Computed values

the gas-phase reaction AlHMe2 + HF → AlHMeF + CH4 was studied in transition-state theory on ωB97M(2)//PBE0-D3(BJ) (remark: not checked against measurements; the reactants first form a complex; the barrier from the reactants' complex may be much higher), where its decadic logarithm of the rate per molecule (s⁻¹) at T = 200 °C with 100 Pa of the co-reactant equals 5.1, its decadic logarithm of the rate per molecule (s⁻¹) at T = 300 °C with 100 Pa of the co-reactant equals 4.7 and its decadic logarithm of the rate per molecule (s⁻¹) at T = 400 °C with 100 Pa of the co-reactant equals 4.5.

the gas-phase reaction Zr(OtBu)4 + H2O → Zr(OH)(OtBu)3 + tBuOH was studied in transition-state theory on ωB97M-V//PBE0-D3(BJ) (remark: not checked against measurements; the saddle lies below the separated products; the reactants first form a complex; the barrier from the reactants' complex may be much higher), where its decadic logarithm of the rate per molecule (s⁻¹) at T = 200 °C with 100 Pa of the co-reactant equals 0.9, its decadic logarithm of the rate per molecule (s⁻¹) at T = 300 °C with 100 Pa of the co-reactant equals 0.7 and its decadic logarithm of the rate per molecule (s⁻¹) at T = 400 °C with 100 Pa of the co-reactant equals 0.6.

the gas-phase reaction BiPh3 + NH3 → BiPh2(NH2) + C6H6 was studied in transition-state theory on ωB97M(2)//PBE0-D3(BJ) (remark: not checked against measurements; the barrier from the reactants' complex may be much higher), where its decadic logarithm of the rate per molecule (s⁻¹) at T = 200 °C with 100 Pa of the co-reactant equals -15.9, its decadic logarithm of the rate per molecule (s⁻¹) at T = 300 °C with 100 Pa of the co-reactant equals -12.7 and its decadic logarithm of the rate per molecule (s⁻¹) at T = 400 °C with 100 Pa of the co-reactant equals -10.4.

Within transition-state theory on r2SCAN-D4//PBE0-D3(BJ), the gas-phase reaction Ge2H6 + HF → GeH3F + GeH4 (remark: not checked against measurements; the barrier from the reactants' complex may be much higher) is found to have a decadic logarithm of the rate per molecule (s⁻¹) at T = 200 °C with 100 Pa of the co-reactant of -13.6, a decadic logarithm of the rate per molecule (s⁻¹) at T = 300 °C with 100 Pa of the co-reactant of -10.5 and a decadic logarithm of the rate per molecule (s⁻¹) at T = 400 °C with 100 Pa of the co-reactant of -8.3.

the gas-phase reaction SiI4 + HF → SiFI3 + HI was studied in transition-state theory on CCSD(T)//PBE0-D3(BJ) (remark: not checked against measurements; the barrier from the reactants' complex may be much higher), where its decadic logarithm of the rate per molecule (s⁻¹) at T = 200 °C with 100 Pa of the co-reactant equals -10.9, its decadic logarithm of the rate per molecule (s⁻¹) at T = 300 °C with 100 Pa of the co-reactant equals -8.3 and its decadic logarithm of the rate per molecule (s⁻¹) at T = 400 °C with 100 Pa of the co-reactant equals -6.5.

the gas-phase reaction SiH3Me + HF → SiH3F + CH4 was studied in transition-state theory on ωB97M-V//PBE0-D3(BJ) (remark: not checked against measurements; the barrier from the reactants' complex may be much higher), where its decadic logarithm of the rate per molecule (s⁻¹) at T = 200 °C with 100 Pa of the co-reactant equals -13.1, its decadic logarithm of the rate per molecule (s⁻¹) at T = 300 °C with 100 Pa of the co-reactant equals -10.3 and its decadic logarithm of the rate per molecule (s⁻¹) at T = 400 °C with 100 Pa of the co-reactant equals -8.3.

Within transition-state theory on r2SCAN-D4//PBE0-D3(BJ), the gas-phase reaction Hf(NMe2)4 + H2O → Hf(NMe2)3(OH) + HNMe2 (remark: not checked against measurements; the reactants first form a complex; the barrier from the reactants' complex may be much higher) is found to have a decadic logarithm of the rate per molecule (s⁻¹) at T = 200 °C with 100 Pa of the co-reactant of 5.1, a decadic logarithm of the rate per molecule (s⁻¹) at T = 300 °C with 100 Pa of the co-reactant of 4.6 and a decadic logarithm of the rate per molecule (s⁻¹) at T = 400 °C with 100 Pa of the co-reactant of 4.2.

the gas-phase reaction Si(nPr)Cl3 + H2O → Si(nPr)Cl2(OH) + HCl was studied in transition-state theory on ωB97M(2)//PBE0-D3(BJ) (remark: not checked against measurements; the barrier from the reactants' complex may be much higher), where its decadic logarithm of the rate per molecule (s⁻¹) at T = 200 °C with 100 Pa of the co-reactant equals -7.1, its decadic logarithm of the rate per molecule (s⁻¹) at T = 300 °C with 100 Pa of the co-reactant equals -5.5 and its decadic logarithm of the rate per molecule (s⁻¹) at T = 400 °C with 100 Pa of the co-reactant equals -4.4.

Within transition-state theory on PBE0-D3(BJ), the gas-phase reaction Ir(Me-amd)(C2H4)2 + NH3 → Ir(NH2)(C2H4)2 + HMe-amd (Me-amd: N,N'-dimethylacetamidinato) (remark: not checked against measurements; the saddle lies below the separated products; the reactants first form a complex; the barrier from the reactants' complex may be much higher) is found to have a decadic logarithm of the rate per molecule (s⁻¹) at T = 200 °C with 100 Pa of the co-reactant of -6.2, a decadic logarithm of the rate per molecule (s⁻¹) at T = 300 °C with 100 Pa of the co-reactant of -3.6 and a decadic logarithm of the rate per molecule (s⁻¹) at T = 400 °C with 100 Pa of the co-reactant of -1.7.

the gas-phase reaction AsI3 + H2O → AsI2(OH) + HI was studied in transition-state theory on ωB97M-V//PBE0-D3(BJ) (remark: not checked against measurements; the barrier from the reactants' complex may be much higher), where its decadic logarithm of the rate per molecule (s⁻¹) at T = 200 °C with 100 Pa of the co-reactant equals -5.4, its decadic logarithm of the rate per molecule (s⁻¹) at T = 300 °C with 100 Pa of the co-reactant equals -4.0 and its decadic logarithm of the rate per molecule (s⁻¹) at T = 400 °C with 100 Pa of the co-reactant equals -2.9.

the gas-phase reaction RhCp(cod) + H2 → RhH(cod) + CpH (cod: 1,5-cyclooctadiene) was studied in transition-state theory on PBE0-D3(BJ) (remark: not checked against measurements; the saddle lies below the separated products; oxidative addition wasn't searched), where its decadic logarithm of the rate per molecule (s⁻¹) at T = 200 °C with 100 Pa of the co-reactant equals -12.2, its decadic logarithm of the rate per molecule (s⁻¹) at T = 300 °C with 100 Pa of the co-reactant equals -9.1 and its decadic logarithm of the rate per molecule (s⁻¹) at T = 400 °C with 100 Pa of the co-reactant equals -7.2.

the gas-phase reaction Ru(EtCp)(dmpd) + H2O → Ru(EtCp)(OH) + Hdmpd (dmpd: 2,4-dimethylpentadienyl) was studied in transition-state theory on r2SCAN-D4//PBE0-D3(BJ) (remark: not checked against measurements; the saddle lies below the separated products; the barrier from the reactants' complex may be much higher), where its decadic logarithm of the rate per molecule (s⁻¹) at T = 200 °C with 100 Pa of the co-reactant equals -8.9, its decadic logarithm of the rate per molecule (s⁻¹) at T = 300 °C with 100 Pa of the co-reactant equals -5.5 and its decadic logarithm of the rate per molecule (s⁻¹) at T = 400 °C with 100 Pa of the co-reactant equals -3.2.

the gas-phase reaction SeEt2 + HF → SeEtF + C2H6 was studied in transition-state theory on r2SCAN-D4//PBE0-D3(BJ) (remark: not checked against measurements; the barrier from the reactants' complex may be much higher), where its decadic logarithm of the rate per molecule (s⁻¹) at T = 200 °C with 100 Pa of the co-reactant equals -25.8, its decadic logarithm of the rate per molecule (s⁻¹) at T = 300 °C with 100 Pa of the co-reactant equals -20.7 and its decadic logarithm of the rate per molecule (s⁻¹) at T = 400 °C with 100 Pa of the co-reactant equals -17.1.

the gas-phase reaction MoCpEt(CO)3 + SiH4 → MoCpH(CO)3 + SiH3Et was studied in transition-state theory on ωB97M(2)//PBE0-D3(BJ) (remark: not checked against measurements; oxidative addition wasn't searched), where its decadic logarithm of the rate per molecule (s⁻¹) at T = 200 °C with 100 Pa of the co-reactant equals -28.3, its decadic logarithm of the rate per molecule (s⁻¹) at T = 300 °C with 100 Pa of the co-reactant equals -22.9 and its decadic logarithm of the rate per molecule (s⁻¹) at T = 400 °C with 100 Pa of the co-reactant equals -19.1.

Within transition-state theory on ωB97M(2)//PBE0-D3(BJ), the gas-phase reaction MoOCl4 + SiH4 → Mo(O)HCl3 + SiH3Cl (remark: not checked against measurements) is found to have a decadic logarithm of the rate per molecule (s⁻¹) at T = 200 °C with 100 Pa of the co-reactant of -5.4, a decadic logarithm of the rate per molecule (s⁻¹) at T = 300 °C with 100 Pa of the co-reactant of -3.9 and a decadic logarithm of the rate per molecule (s⁻¹) at T = 400 °C with 100 Pa of the co-reactant of -2.9.

the gas-phase reaction Sb(OEt)3 + NH3 → Sb(NH2)(OEt)2 + EtOH was studied in transition-state theory on ωB97M-V//PBE0-D3(BJ) (remark: not checked against measurements; the barrier from the reactants' complex may be much higher), where its decadic logarithm of the rate per molecule (s⁻¹) at T = 200 °C with 100 Pa of the co-reactant equals -7.1, its decadic logarithm of the rate per molecule (s⁻¹) at T = 300 °C with 100 Pa of the co-reactant equals -5.6 and its decadic logarithm of the rate per molecule (s⁻¹) at T = 400 °C with 100 Pa of the co-reactant equals -4.5.